DFT results

## a-PdAl, melt-quench model
GGA-PBEsol results
remark: a learned potential made the glass
separation of the closest pair of Al atoms: 2.60 angstrom
d_min(Al–Pd): 2.38 angstrom
separation of the closest pair of Pd atoms: 2.62 angstrom

## CuAl (C2/m), antisite disorder, long-range order parameter 0.50, where 1 is ordered and 0 random
GGA-PBEsol results
remark: not fully relaxed
minimum interatomic distance r_min for Al-Al pairs: 2.50 angstrom
minimum Al–Cu nearest-neighbor distance: 2.31 angstrom
minimum interatomic distance r_min for Cu-Cu pairs: 2.36 angstrom

## a-Re₂Al, melt-quench model
GGA-PBEsol results
remark: not fully relaxed; a learned potential made the glass
separation of the closest pair of Al atoms: 2.52 angstrom
d_min(Al–Re): 2.45 angstrom
separation of the closest pair of Re atoms: 2.41 angstrom